polar orthorhombic (Pca21) Hf0.5Zr0.5O2 with La on 6.25% of the cation sites and compensating vacancies on 1.56% of the O sites, Hf15Zr15La2O63 SQS (one configuration), (001) film strained biaxially by +3%, collective polarization reversal, anions crossing the cation planes, Pbcm-mediated
functional: DFT (LDA)
remark: not checked against measurements
polarization reversal barrier: 136.0 meV per formula unit
energy of the polarization-reversed state with respect to the starting state, for a fixed dopant arrangement: 6.9 meV per formula unit
spontaneous polarization P_s (half the switched charge along c): 68.7 μC/cm²

wurtzite GaN with 33.3% In on the cation sublattice, biaxially strained (+1%) (0001) film, single Ga32In16N48 SQS, coherent polarization reversal through the layered hexagonal phase
functional: r2SCAN+rVV10
remark: not checked against measurements
polarization reversal barrier: 471.3 meV per formula unit
energy of the polarization-reversed state with respect to the starting state, for a fixed dopant arrangement: 0.2 meV per formula unit
spontaneous polarization P_s (half the switched charge along c): 120.0 μC/cm²

ZrO2 (polar orthorhombic, Pca2_1) co-doped with Y on 6.25% and Si on 3.12% of cation sites, with charge-compensating vacancies on 1.56% of the O sublattice, zero stress, single Zr29Y2SiO63 SQS, homogeneous polarization switching via the tetragonal phase
functional: DFT (LDA)
remark: not checked against measurements
polarization reversal barrier: 35.1 meV per formula unit
energy of the polarization-reversed state with respect to the starting state, for a fixed dopant arrangement: 32.5 meV per formula unit
spontaneous polarization P_s (half the switched charge along c): 43.7 μC/cm²

wurtzite Al0.67Sc0.33N with 16.7% Ga on the cation sublattice, film orientation (0001), +1% biaxial strain, single quasi-random Al24Sc16Ga8N48 supercell, lowest unconstrained path located for switching 48 formula units
functional: HSE06 on r2SCAN+rVV10 geometries
remark: not checked against measurements
polarization reversal barrier: 65.3 meV per formula unit

polar orthorhombic (Pca21) Hf0.5Zr0.5O2 with N on 3.12% of the anion sites and compensating vacancies on 1.56% of the O sites, stress-free, one quasi-random Hf16Zr16O61N2 cell, uniform polarization reversal with the polar and spacer layers swapping roles
functional: DFT-PBEsol
remark: not checked against measurements
polarization reversal barrier: 63.5 meV per formula unit
energy of the polarization-reversed state with respect to the starting state, for a fixed dopant arrangement: 35.3 meV per formula unit
spontaneous polarization P_s (half the switched charge along c): 52.1 μC/cm²

polar orthorhombic (Pca21) ZrO2 with Yb on 6.25% of the cation sites and compensating vacancies on 1.56% of the O sites, stress-free, one quasi-random Zr30Yb2O63 cell, uniform polarization reversal through the tetragonal structure
functional: DFT (LDA)
remark: not checked against measurements
polarization reversal barrier: 25.5 meV per formula unit
energy of the polarization-reversed state with respect to the starting state, for a fixed dopant arrangement: 9.0 meV per formula unit
spontaneous polarization P_s (half the switched charge along c): 50.9 μC/cm²

polar orthorhombic (Pca21) HfO2 with Sr on 3.12% of the cation sites and compensating vacancies on 1.56% of the O sites, uniform switching with polar-spacer interchange, (111) film, ε_biax = +2%, one quasirandom Hf31SrO63 cell
functional: HSE06 on r2SCAN+rVV10 geometries
remark: not checked against measurements; may be too low, as this method's own top may lie elsewhere; another path to the same state is lower
polarization reversal barrier: 35.2 meV per formula unit

polar orthorhombic (Pca21) Hf0.5Zr0.5O2 with Sr on 3.12% of the cation sites and compensating vacancies on 1.56% of the O sites, fully relaxed, one Zr16Hf15SrO63 SQS, uniform shift-across (SA) switching path through Pbcm, O passing through the cation planes
functional: DFT-PBEsol
remark: not checked against measurements
polarization reversal barrier: 148.1 meV per formula unit
energy of the polarization-reversed state with respect to the starting state, for a fixed dopant arrangement: 0.6 meV per formula unit
spontaneous polarization P_s (half the switched charge along c): 65.1 μC/cm²

orthorhombic Pca2₁ HfO2, (001) film, ε_biax = +2%, homogeneous ferroelectric switching with a tetragonal intermediate structure
functional: DFT-PBEsol
remark: not checked against measurements; the tetragonal structure is no minimum here, so the path may pass by others
polarization reversal barrier: 81.0 meV per formula unit
spontaneous polarization P_s (half the switched charge along c): 47.1 μC/cm²

polar orthorhombic (Pca21) ZrO2 with Y on 6.25% of the cation sites and compensating vacancies on 1.56% of the O sites, with the dopants filling adjacent cation planes in turn, normal to the polar phase's b axis, stress-free, Zr30Y2O63 cell, uniform polarization reversal through the tetragonal structure
functional: DFT-PBEsol
remark: not checked against measurements
polarization reversal barrier: 24.8 meV per formula unit
energy of the polarization-reversed state with respect to the starting state, for a fixed dopant arrangement: 4.4 meV per formula unit

polar orthorhombic (Pca21) HfO2 with Ca on 3.12% of the cation sites and compensating vacancies on 1.56% of the O sites, Hf31CaO63 SQS (one configuration), (001) film strained biaxially by +1%, collective polarization reversal, anions crossing the cation planes, Pbcm-mediated
functional: DFT (LDA)
remark: not checked against measurements
polarization reversal barrier: 162.5 meV per formula unit
energy of the polarization-reversed state with respect to the starting state, for a fixed dopant arrangement: -0.1 meV per formula unit
spontaneous polarization P_s (half the switched charge along c): 66.4 μC/cm²

Hf0.5Zr0.5O2 (polar orthorhombic, Pca2_1) co-doped with Y on 3.12% and Gd on 3.12% of cation sites, with charge-compensating vacancies on 1.56% of the O sublattice, zero stress, one Hf15Zr15YGdO63 SQS supercell, best unconstrained minimum-energy path found for switching 32 f.u.
functional: DFT (r2SCAN)
remark: not checked against measurements
polarization reversal barrier: 42.1 meV per formula unit